Within PBE, the (1 1 0) facet of anatase hafnium dioxide (4.2 Å film) is found to have a surface energy of 1.85 J m-2.
The (0 0 1) facet of BiPO$_{4}$ (bismuth(III) phosphate) [Cmcm, #63] (3.6 Å film) was studied in PBEsol, where its surface energy equals 0.39 J m-2.
Within BLYP, the (1 1 0) facet of zinc blende gallium(III) nitride [F$\bar{4}$3m, #216] (9.7 Å film) (remark: doubtful: it includes the strain energy of another functional's geometry) is found to have a surface energy of 1.52 J m-2.
Within PET-OMat-S (machine-learned potential), the (100) surface of KMgBi [P4/nmm] (7.3 Å film) is found to have a surface energy of 0.35 J m-2.